Q: What does r²SCAN+SOC give for tetragonal CuNpPO (space group P4/nmm, No. 129)?
A: The average DOS within approximately ±0.2 eV of the Fermi level is 1.207 states/eV per atom, the maximum local spin moment is 3.159 μ_B and the largest magnitude of the atomic orbital moment μL is 2.627 μ_B.

Q: What does DFT (LDA) give for the (001) tetragonal NbTiSc2Ge2 surface (space group P-4m2, No. 115) (14.6 Å thick film) (remark: doubtful: it includes the strain energy of another functional's geometry)?
A: The surface energy γ is 1.11 J m⁻².

Q: What does DFT-r2SCAN give for a neutral Zr vacancy (site 1 of 2) in orthorhombic WZr3N6 (space group Cmc2_1, No. 36) (periodic cell with 40 atoms)?
A: The maximum local spin moment is 0.604 μ_B.

Task: estimate the r²SCAN+D4 result for a neutral Ga vacancy (site 1 of 2) in HgGa2S2Se2 (space group P1) (35-atom cell).
Answer: cell spin magnetic moment 1 μ_B and maximum local spin moment 0.398 μ_B

Q: What does DFT-r2SCAN give for monoclinic Lu4Te3S4 (space group C2/m, No. 12)?
A: The mean nearest-neighbour (NN) distance of sulfur for a coordination number of 4 is 2.676 Å.

Q: What does HSEsol give for the (100) surface of Au2InSn (space group Pmmn) (4.2 Å film)?
A: The average DOS within approximately ±0.2 eV of the Fermi level is 0.400 states/eV per atom.

Task: estimate the DFT-r2SCAN result for monoclinic Nb16Hf2C15 (space group C2/m, No. 12) (intermediate defect pair).
Answer: average DOS within approximately ±0.4 eV of the Fermi level 0.301 states/eV per atom and energy of the pair relative to the two isolated defects 0.030 eV

Task: estimate the DFT-HSE06 result for Si substituting for C in trigonal NbZr2CN2 (space group P-3m1, No. 164) (doped with 25% silicon).
Answer: average DOS within approximately ±0.4 eV of the Fermi level 0.264 states/eV per atom

Task: estimate the BLYP result for tetragonal Al4Co5Ta (space group P4/mmm, No. 123).
Answer: average DOS within approximately ±0.2 eV of the Fermi level 0.395 states/eV per atom

Q: What does DFT-HSE06 give for tetragonal ZrGeO4 (space group I4_1/amd, No. 141)?
A: The ΔEf is -2.65 eV atom⁻¹.

Q: What does DFT-r2SCAN give for the (11-20) hexagonal Cu2Ta surface (space group P6/mmm, No. 191) (8.4 Å thick film)?
A: The mean nearest-neighbour (NN) spacing is 2.498 Å, the slab thickness between the outermost nuclei is 6.459 Å and the separation of the closest pair of atoms is 2.378 Å.

Q: What does DFT-HSE06 give for the (10-11) monoclinic Zr2Mg surface (space group C2/m, No. 12) (10.9 Å thick film) (remark: doubtful: it includes the strain energy of another functional's geometry)?
A: The surface energy γ is 1.53 J m⁻².

Task: estimate the PET-OMat-S (machine-learned potential) result for monoclinic AgMg5CaSr (space group Pm, No. 6).
Answer: bulk modulus 27 GPa

Task: estimate the vdW-DF2 result for Si substituting for As in tetragonal AlAs (space group P4_2/mnm, No. 136) (1 of 16 replaced) (remark: doubtful: it includes the strain energy of another functional's geometry).
Answer: energy of substitution 1.79 eV

Q: What does DFT-r2SCAN give for a neutral Si-on-Sn antisite (site 4 of 6) in Sn6GeSi3 (space group P1) (30-atom cell, from the pure elements)?
A: The energy of formation is 0.02 eV.

Q: What does DD-RSH-CAM give for a neutral S vacancy (site 6 of 6) in trigonal PtZrHfS6 (space group P3m1, No. 156) (periodic cell with 36 atoms) (remark: doubtful: the moment doesn't fit the electron count, so bands are partly filled on this k-mesh)?
A: The calculated maximum bandgap in the neighbourhood of the Fermi energy is 0.334 eV, the calculated highest occupied to lowest unoccupied eigenvalue gap is 0.000 eV, the cell spin magnetic moment is 1.5 μ_B and the maximum local spin moment is 0.165 μ_B.

Q: What does DFT-HSE06 give for orthorhombic CuSr2 (space group Pnma, No. 62)?
A: The average DOS within approximately ±0.4 eV of the Fermi level is 0.668 states/eV per atom.

Q: What does CHGNet 0.3.0 (machine-learned potential) give for tetragonal MoTa (space group I4/mmm, No. 139)?
A: The atomic volume is 17.0 Å3/atom.

Q: What does PBEsol+DMFT give for tetragonal Zn2Ni9Sb (space group P4/mmm, No. 123)?
A: The largest long-lived d-shell local moment in the paramagnetic state is 0.288 μ_B and the largest instantaneous d-electron local moment is 1.010 μ_B.

Task: estimate the DFT-r2SCAN result for Co substituting for Cu (6-fold site) in rhombohedral GaCu4P10 (space group R3m, No. 160) (1 of 8 replaced).
Answer: energy of substitution 0.12 eV

Task: estimate the r²SCAN+rVV10 result for tetragonal RbCl2F (space group P4/mmm, No. 123) (remark: doubtful).
Answer: directional harmonic mean hole mass ⟨1/mh*⟩⁻¹ 2.245 m0

Task: estimate the WC result for a neutral interstitial C atom in tetragonal RuLa2Ca2 (space group P4/mmm, No. 123) (30 atoms per supercell, pure elements as reference) (remark: doubtful: it includes the strain energy of another functional's geometry).
Answer: energy of formation -0.14 eV

Q: What does LDA (VWN) give for Zr substituting for Sc (8-fold site) in hexagonal Sc5Te3 (space group P6_3/mcm, No. 193) (doped with 10% zirconium)?
A: The average DOS within approximately ±0.4 eV of the Fermi level is 0.874 states/eV per atom.

Task: estimate the DFT (LDA) result for the (110) surface of Cs2TlMnCl6 (space group Fm-3m) (14.9 Å film) (remark: doubtful: it includes the strain energy of another functional's geometry).
Answer: surface energy γ 0.24 J m⁻²